Calculated properties

the β polymorph of Ga2O3 (C2/m) with 6.3×10²⁰ lutetium atoms per cm³ in place of 1.67% of its gallium atoms (dopants neutral and periodically repeated, 6-fold coordinated by O, cell held at the undoped r2SCAN lattice, Wyckoff site symmetry m) was studied in r2SCAN (remark: not checked against measurements), where its mean nearest-neighbor distance of Lu equals 2.159 Å, its shortest nearest-neighbor distance of Lu equals 2.090 Å, its longest nearest-neighbor distance of Lu equals 2.232 Å, its displacement of Lu from the lattice site equals 0.09 Å and its mean nearest-neighbor distance of the replaced atom in the undoped host equals 1.998 Å.

Within r2SCAN, β-Ga2O3 (C2/m) with substitutional Lu_Ga at a concentration of 1.6×10²¹ cm⁻³ (4.17% of Ga sites) (dopants neutral and periodically repeated, 6-fold coordinated by O, cell held at the undoped r2SCAN lattice, Wyckoff site symmetry m) (remark: not checked against measurements) is found to have a mean nearest-neighbor distance of Lu of 2.151 Å, a shortest nearest-neighbor distance of Lu of 2.078 Å, a longest nearest-neighbor distance of Lu of 2.227 Å, a displacement of Lu from the lattice site of 0.11 Å, a mean nearest-neighbor distance of the replaced atom in the undoped host of 1.998 Å and a mean linear lattice strain if the cell were freed of 0.532 %.